First-principles data

compound	symmetry	system	method	remark	result
Si-I	-	pair made of a substitutional Zn impurity and a substitutional Ge impurity, total magnetic moment 1 μB for q = -1 and 0 μB for q = -2	DD-r2SCAN	the carrier changes its orbital on the way; from an extrapolated curve; such barriers missed their lab check, and real ones can be far lower	E_b,p (classical, CC diagram, q = -2 before capture) 0.77 eV
monoclinic ZrO2	P21/c	Te on O's site, charge +1, spin 1/2, on the O site with 3 Zr at a mean 2.09 Å, about C1 symmetry, nucleus: Zr with 6 O at 2.04 to 2.31 Å and 1 Te at 2.71 Å, 2.71 Å from the atom with the most spin	DD-PBE0 on HSE06 geometries	this charge is never the stable one; the isotropic part lacks core polarization	Zr-91 spin-dipolar hyperfine constant A_dip (A∥ = A_iso + 2A_dip) -13.8 MHz
wurtzite Al0.67Sc0.33N(0001) capacitor with short-circuited Mo(110) electrodes	-	8 cation planes thick, ordered alloy with zigzag chains of the rarer cation, bcc Mo strained to fit the film, abrupt single-domain model, with Al in place of the metal of the electrode's first plane at its top interface	PBEsol on r2SCAN+rVV10 geometries	not checked against measurements; an electrode reconstructed; such voltages were far off in lab checks, mostly with the wrong sign	internal bias voltage at zero displacement field (top minus bottom electron barrier height) -0.21 V
Ge(100)-(2×1):H with one H per dimer atom	-	etch step (*Ge)2(*GeH)Ge(OCH3) + HCl(g) → (*Ge)2GeCl(OCH3) + *GeH2 (HCl breaking the Ge-Ge dimer bond), 1.28 nm² surface cell	r2SCAN+rVV10	not checked against measurements	product energy minus the sum of the isolated reactant energies -0.69 eV
bare Co(0001) surface	-	surface Co atom (bonded to 9 Co, and to 2 C of the adsorbate; 0.1 Å above the adsorbate-free surface's top heavy atom; one of 2 alike) beside intact adsorbed Pt(MeCp)Me3, surface coverage 1.19 nm⁻²	PBEsol ΔSCF on r2SCAN+rVV10 geometries	its lab check passed, but had no case like this; at best metastable, as a reacted form is lower; about the mean of a spin-split line	Co 2p3/2 core-level shift with respect to the substrate line -0.16 eV
Q³ α-cristobalite SiO2(101) surface (4.9 SiOH nm⁻²)	-	band of the O-H stretch of OH bonded to Zr (the highest in wavenumber of 3 such; one mode per cell) at the reacting site before the step Zr-O-H* + Hf(NMe2)4 → Zr-O-Hf(NMe2)3* + HNMe2 (earlier: ZrCl4 binds at O-H and loses Cl as HCl, then H2O replaces the grafted group's Cl with OH, releasing HCl (three times)), cell area 1.6 nm²	r2SCAN+rVV10	-	average interatomic distance in the bonds that stretch 0.955 Å; interatomic force constant along the bond axis, from the Cartesian Hessian 52.9 eV/Å²
GaN(0001) with F:Ga(top) = 3:4	-	reaction Ga(hfac)2* + F* + Hhfac(g) → Ga(hfac)3* + HF(g) at a top Ga atom (originally bonded to 3 N and 3 F), 1.40 nm² surface cell	ωB97M-V//r2SCAN+rVV10	not checked against measurements; a state may be metastable; crowded by its periodic images; the polar slab has an unscreened field	ΔE of ligand uptake -0.84 eV
β-Si3N4(0001) functionalized with 6.0 NH2 and 6.0 NH per square nanometer	-	reaction N-H* + N-Ta(NMe2)4* → (N)2Ta(NMe2)3* + HNMe2 (later ligand exchange; following N-H* + Ta(NMe2)5 → N-Ta(NMe2)4* + HNMe2; the grafted Ta is bonded to one NH of the surface), 1.50 nm² supercell	HSE06-D3(BJ)//r2SCAN+rVV10	not checked against measurements; may be largely strain	reaction energy ΔE with the products at infinite separation 0.92 eV; surface reaction energy before desorption of the gaseous product 0.66 eV; ΔE for desorption of the volatile product 0.26 eV
added Mo atom in a-W2C	-	initially placed in the largest voids and relaxed, averaged over sites	PBEsol on r2SCAN geometries	the same calculation in r2SCAN missed its lab check; a learned potential made the glass; an estimate, as the glass settled further at some sites; single hops understate the barrier to diffusion	insertion energy at the transition state of the easiest hop, with respect to bulk Mo 3.41 eV
bulk solid PdCl2	Pnnm	etch reaction PdCl2(s) + HI(g) → PdClI(g) + HCl(g)	HSE06-D3(BJ)//r2SCAN+rVV10	only r2SCAN+rVV10 has a lab check's verdict; another spin state is close in energy	overall reaction energy per atom removed 2.50 eV
GaMe3 adsorbed on chlorinated α-Al2O3(0001), with 5.1 terminal Cl and 5.1 bridging OH per nm²	-	intact molecule, surface coverage 0.73 nm^-2	rev-vdW-DF2//r2SCAN+rVV10	not checked against measurements	E_slab+ads − E_slab − E_ads,free -0.35 eV
Mg4/Cu(100)	-	minimum-energy configuration found, non-reacted with the surface	RPBE	the same calculation in r2SCAN+rVV10 missed its lab check; the program warned about an electronic state	reaction energy for cluster(N) → cluster(N−1) + isolated adatom, all adsorbed 0.18 eV